Simulation summary

CuPd(HCO₃)(NO₃)₃ in No. 4, (010)-oriented surface by r2SCAN+U+rVV10 (remark: perhaps lowered by a distortion) -> γ_surf 0.44 J/m^2
Mn₂Sc₃AlO₈ in No. 198, (100)-oriented surface by r2SCAN+U -> γ_surf 1.10 J/m^2
Ag₃VTe₄ in No. 215, (100)-oriented surface by r2SCAN+rVV10 -> γ_surf 0.39 J/m^2
Cu₂Ga in No. 189, (30-32)-oriented surface by r2SCAN -> γ_surf 1.16 J/m^2
La₆C₂As₅H₆ in No. 166, (0001)-oriented surface by r2SCAN+D4 -> γ_surf 0.10 J/m^2
perovskite KMgF3 in Pm-3m, (110) surface by r2SCAN+rVV10 -> γ_surf 1.00 J/m^2
Sr₃Ga₃Ge₂SbO₁₄ in No. 150, (20-21)-oriented surface by r2SCAN (remark: may be polar) -> γ_surf 1.34 J/m^2
BiW₂S₄Cl₃ in No. 149, (0001)-oriented surface by r2SCAN -> γ_surf 0.02 J/m^2
Sc₃Al₅O₁₂ in No. 230, (110)-oriented surface by r2SCAN -> γ_surf 2.19 J/m^2
Pt8Zn in I4/mmm, (301) surface by r2SCAN -> γ_surf 1.66 J/m^2
Ba₆Sc₂Al₃IrO₁₅ in No. 187, (0001)-oriented surface by r2SCAN -> γ_surf 1.23 J/m^2
Ni₅PtN₂ in No. 65, (010)-oriented surface by r2SCAN -> γ_surf 0.98 J/m^2
ordered HfGa₀.₅Al₀.₅ in No. 14, (10-1)-oriented surface by r2SCAN -> γ_surf 1.74 J/m^2
TaAu2 in I4/mmm, (110) surface by r2SCAN -> γ_surf 1.10 J/m^2
Os2GaAl3 in C2, (001) surface by r2SCAN (remark: may be polar) -> γ_surf 2.13 J/m^2
BiTe₃ in No. 63, (150)-oriented surface by r2SCAN+D4 (remark: perhaps lowered by a distortion) -> γ_surf 0.21 J/m^2